DFT results

When substitutional technetium on the titanium site in rutile (titanium dioxide) (charge 0, spin 3/2, about D2h symmetry, nucleus: Ti with 6 O at 1.92 to 1.99 Å, 3.57 Å from the atom with the most spin, mean of 4 alike) is calculated with r²SCAN on HSE06 geometries (remark: not checked against measurements), the e²qQ/h of ⁴⁷Ti is -16.0 MHz.